Calculated properties

1. sinoite (N2OSi2), substitutional vanadium impurity at the silicon site, most stable geometry for each charge state: DFT (r2SCAN) (remark: not checked against measurements) trap level Et − Ev (0/+) 1.39 eV, shift per unit pressure of the (+1/0) defect level measured from the valence band edge, ET − EV 27 meV/GPa, pressure coefficient of the depth of the (+1/0) charge transition level below the conduction band edge 40 meV/GPa